Computed values

1. Sr2P (space group I41/amd): DFT-PBEsol ρ × λ parallel to the c axis 56.39 10⁻¹⁶ Ω m²
2. NaMoIn<sub>2</sub>F<sub>6</sub> (space group No. 225): r2SCAN+rVV10 volume 16 Å3/atom
3. Cu<sub>2</sub>GeS<sub>2</sub>Te (space group No. 44), -2% uniaxial strain along [010]: r2SCAN-L volume 21 Å3/atom
4. karelianite (vanadium sesquioxide), -3.6% biaxial strain in the (10-10) plane: DFT-r2SCAN frequency of the lowest Γ-point optical mode (negative values denote imaginary frequencies) 229.4 cm⁻¹
5. CoNi3 (space group R-3m): DFT-r2SCAN (remark: without LO-TO splitting) maximum zone-center phonon frequency (no LO-TO splitting) 302 cm⁻¹
6. Sr<sub>2</sub>AgCu (space group No. 160): DFT-PBEsol ρ(300 K) 13 μΩ cm
7. MgZrCu<sub>4</sub> (space group No. 216): PET-OMat-S (machine-learned potential) Hill shear modulus 48.74 GPa, aggregate Young's modulus Y (VRH) 127.0 GPa, C<sub>11</sub> 154.8 GPa, C<sub>12</sub> 83.30 GPa, C<sub>44</sub> 59.98 GPa, Voigt-Reuss-Hill Poisson ratio ν<sub>VRH</sub> 0.302
8. NaAgIn<sub>2</sub>S<sub>4</sub> (space group No. 82): DFT-HSE06 (remark: without LO-TO splitting) maximum zone-center phonon frequency (no LO-TO splitting) 335 cm⁻¹
9. AuCu2Ag (space group Pmmm): DFT-PBEsol calculated energy band gap 0.0 eV
10. Ca<sub>2</sub>ZnO<sub>3</sub> (space group No. 71): MACE-MPA-0 (machine-learned potential) volume 13 Å3/atom
11. MgLa<sub>2</sub>GeO<sub>6</sub> (space group No. 148): HSE12+SOC volume 12 Å3/atom
12. WAl (space group P4/nmm): DFT-r2SCAN N(E) within ~0.2 eV of E<sub>F</sub> 0.416 states/eV per atom, Fermi-surface average of v<sub>F</sub> 4.743 10⁵ m/s, Hill shear modulus 120.5 GPa, aggregate Young's modulus Y (VRH) 300.9 GPa, C<sub>11</sub> 321.8 GPa, C<sub>12</sub> 141.7 GPa
13. VOCl<sub>2</sub>Br (space group No. 12): r2SCAN+D3(BJ) formation enthalpy -1.5 eV/atom
14. B<sub>3</sub>AlP<sub>3</sub>As (space group No. 38), at 4.5 GPa: GFN1-xTB (tight binding) volume 14 Å3/atom
15. FeCo2Pt (space group P4/mmm): DFT-r2SCAN (remark: without LO-TO splitting) maximum zone-center phonon frequency (no LO-TO splitting) 259 cm⁻¹
16. Ba2Cd2Au4ZnHg (space group C222): PET-MAD-S 1.6 (machine-learned potential) (remark: without LO-TO splitting) maximum zone-center phonon frequency (no LO-TO splitting) 139 cm⁻¹